Calculated properties

With GFN1-xTB (tight binding), we obtain for V2CN (R-3m) a volume of 8.5 Å³ per atom.
With DFT-PBEsol, we obtain for HgZnSeTe (R3m) a volume of 28.3 Å³ per atom.
Calculations on HfZr2TiO8 (Pm) (+1.2% uniaxial strain along [100]) with DFT-PBEsol yield a volume of 19.7 Å³ per atom.
Calculations on GeSc2Se2Te2 (Imm2) (-1% uniaxial strain along [010]) with DFT-PBEsol yield a volume of 25.1 Å³ per atom.